Calculated properties

According to DFT (r2SCAN), InS (space group Pnnm) (+3.38% shear strain between [010] and [100]) has an average nearest-neighbour interatomic distance of 2.525 Å, a shortest bond length from S to its first coordination sphere of 2.518 Å and a d$_{max}$ from S to its first coordination shell of 2.565 Å.
According to PET-OMat-S (machine-learned potential), intermetallic VCr$_5$ (space group Cmmm, no. 65) has a bulk modulus K of 217 GPa.
At the r²SCAN+SOC level, intermetallic Rh$_2$CoAl$_3$ (space group P4/mmm, no. 123) shows a net spin moment of 0.1 Bohr magnetons per atom.
At the PET-OMat-S (machine-learned potential) level, SrAgTeI (space group P4/nmm) shows a ΔH$_f$ of -1.0 eV atom⁻¹.